Calculated properties

rev-vdW-DF2//r2SCAN+rVV10 predicts that trimethylamine adsorbed on clean molybdenum (110) surface (1.12 nm² cell) (remark: this method missed its lab check on desorption) has a molecular adsorption energy, E(surface + molecule) − E(surface) − E(molecule) of -1.18 eV.

optB88-vdW//r2SCAN+rVV10 predicts that HfCl4 adsorbed on bare Cu(100) (1.01 nm² cell) (remark: not checked against measurements) has a molecular adsorption energy, E(surface + molecule) − E(surface) − E(molecule) of -1.16 eV.

optB88-vdW//r2SCAN+rVV10 predicts that (benzene)(1,3-cyclohexadiene)ruthenium adsorbed on a full inhibitor layer of acetic acid (bound by AcOH → C2H3O2* + ½ H2; 7.6 per nm²), less one molecule per cell, on bare Ru(0001) (1.57 nm² cell) (remark: not checked against measurements) has a molecular adsorption energy, E(surface + molecule) − E(surface) − E(molecule) of -0.67 eV.

optB88-vdW//r2SCAN+rVV10 gives H2 adsorbed on amorphous Al2O3 with 7.2 OH per nm², carrying the product of Mo(cht)(CO)3 → Mo(cht)(CO)2* + CO (1.11 nm² cell) (remark: not checked against measurements; one patch of a glass that a learned potential made; the slab has a lower form) a molecular adsorption energy, E(surface + molecule) − E(surface) − E(molecule) of -0.17 eV.

rev-vdW-DF2//r2SCAN+rVV10 predicts that bis(ethylcyclopentadienyl)ruthenium adsorbed on a full inhibitor layer of butylphosphonic acid (bound by BuPO3H2 + OH* → PC4H10O3* + H2O; 4.5 per nm²) on hydroxylated m-ZrO₂(1̄11) with 4.5 bridging OH/nm² (1.33 nm² cell) (remark: not checked against measurements; the reference layer relaxed to a lower form) has a molecular adsorption energy, E(surface + molecule) − E(surface) − E(molecule) of -0.71 eV.

HSE06-D3(BJ)//r2SCAN+rVV10 predicts that HfCl4 adsorbed on a full inhibitor layer of CF3COOH (bound by CF3COOH + OH* → C2O2F3* + H2O; 3.4 per nm²), less one molecule per cell, on a-SiO₂ (4.1 OH/nm²) (1.45 nm² cell) (remark: not checked against measurements; one patch of a glass that a learned potential made; the slab has a lower form) has a molecular adsorption energy, E(surface + molecule) − E(surface) − E(molecule) of -0.91 eV.

RPBE//r2SCAN+rVV10 predicts that HfCl4 adsorbed on clean tungsten (110) surface (1.13 nm² cell) (remark: not checked against measurements) has a molecular adsorption energy, E(surface + molecule) − E(surface) − E(molecule) of -1.12 eV.

rev-vdW-DF2//r2SCAN+rVV10 predicts that SiH4 adsorbed on Cl-terminated Si₀.₅Ge₀.₅(100)-(2×1) (one Cl per dimer atom) (1.22 nm² cell) (remark: not checked against measurements; one random arrangement of the alloy) has a molecular adsorption energy, E(surface + molecule) − E(surface) − E(molecule) of -0.13 eV.

r2SCAN+rVV10 predicts that tetrakis(dimethylamido)hafnium adsorbed on a full inhibitor layer of acetylacetone (enol) (bound by Hacac → C5H7O2* + ½ H2; 3.4 per nm²), less one molecule per cell, on clean TiN(100) (1.78 nm² cell) (remark: not checked against measurements) has a molecular adsorption energy, E(surface + molecule) − E(surface) − E(molecule) of -0.80 eV.

optB88-vdW//r2SCAN+rVV10 gives ethanol adsorbed on Cu2O(100) with 5.6 bridging OH per nm² (a model of copper's native oxide) (1.43 nm² cell) (remark: not checked against measurements) a molecular adsorption energy, E(surface + molecule) − E(surface) − E(molecule) of -0.76 eV.

HSE06-D3(BJ)//r2SCAN+rVV10 predicts that tetrakis(dimethylamido)hafnium adsorbed on a full inhibitor layer of butanethiol (bound by BuSH + OH* → C4H9S* + H2O; 2.7 per nm²) on a-TiO₂ (4.1 OH/nm²) (1.46 nm² cell) (remark: not checked against measurements; one patch of a glass that a learned potential made) has a molecular adsorption energy, E(surface + molecule) − E(surface) − E(molecule) of -1.95 eV.

rev-vdW-DF2//r2SCAN+rVV10 predicts that HfCl4 adsorbed on a full inhibitor layer of acetic acid (bound by AcOH + OH* → C2H3O2* + H2O; 3.4 per nm²), less one molecule per cell, on amorphous WO₃ with 4.1 × 10¹⁴ OH/cm² (model of W native oxide) (1.46 nm² cell) (remark: not checked against measurements; a structure isn't fully relaxed; one patch of a glass that a learned potential made) has a molecular adsorption energy, E(surface + molecule) − E(surface) − E(molecule) of -1.19 eV.

optB88-vdW//r2SCAN+rVV10 predicts that (diethylamino)trimethylsilane adsorbed on amorphous Si₃N₄ film surface with NH₂ and NH site densities of 4.3 and 4.3 nm⁻², respectively (1.16 nm² cell) (remark: not checked against measurements; one patch of a glass that a learned potential made; the slab has a lower form) has a molecular adsorption energy, E(surface + molecule) − E(surface) − E(molecule) of -0.99 eV.

r2SCAN+rVV10 predicts that (cyclopentadienyl)tris(dimethylamido)hafnium adsorbed on a full inhibitor layer of hexafluoroacetylacetone (enol) (bound by Hhfac + OH* → C5HO2F6* + H2O; 2.5 per nm²) on a-HfO₂ (6.7 OH/nm²) (1.19 nm² cell) (remark: not checked against measurements; one patch of a glass that a learned potential made) has a molecular adsorption energy, E(surface + molecule) − E(surface) − E(molecule) of -0.75 eV.

optB88-vdW//r2SCAN+rVV10 predicts that (dimethylamino)trimethylsilane adsorbed on 4H-SiC(0001) surface with one OH group bonded to each topmost Si (0.98 nm² cell) (remark: not checked against measurements; on the hexagonally stacked one of this polytype's two terraces) has a molecular adsorption energy, E(surface + molecule) − E(surface) − E(molecule) of -0.77 eV.

HSE06-D3(BJ)//r2SCAN+rVV10 predicts that Mo(C6H6)2 adsorbed on AlN(0001) slab in which three of every four top aluminum atoms carry NH₂ and the fourth carries NH₃ (1.00 nm² cell) (remark: not checked against measurements; a structure isn't fully relaxed; the polar slab has an unscreened field) has a molecular adsorption energy, E(surface + molecule) − E(surface) − E(molecule) of -0.60 eV.

r2SCAN+rVV10 gives MoOCl4 adsorbed on Ru(0001) surface covered by disordered RuO₂ with 3.8 OH/nm² (Ru native-oxide model) (1.57 nm² cell) (remark: not checked against measurements; includes a rearrangement of the surface; its electronic state is in doubt; one patch of a glass that a learned potential made) a molecular adsorption energy, E(surface + molecule) − E(surface) − E(molecule) of -2.56 eV.

HSE06-D3(BJ)//r2SCAN+rVV10 gives bis(ethylcyclopentadienyl)ruthenium adsorbed on a full inhibitor layer of butylphosphonic acid (bound by BuPO3H2 + H* → PC4H10O3* + H2; 5.1 per nm²), less one molecule per cell, on silicon (100) surface, 2×1 dimer reconstruction, with one hydrogen atom on each dimer atom (1.18 nm² cell) (remark: not checked against measurements) a molecular adsorption energy, E(surface + molecule) − E(surface) − E(molecule) of -0.75 eV.

HSE06-D3(BJ)//r2SCAN+rVV10 predicts that tetraisopropoxohafnium adsorbed on a-Ta₂O₅ (4.7 OH/nm²) (1.27 nm² cell) (remark: not checked against measurements; one patch of a glass that a learned potential made; the adsorbed molecule has a nearly broken bond; the slab has a lower form) has a molecular adsorption energy, E(surface + molecule) − E(surface) − E(molecule) of -2.86 eV.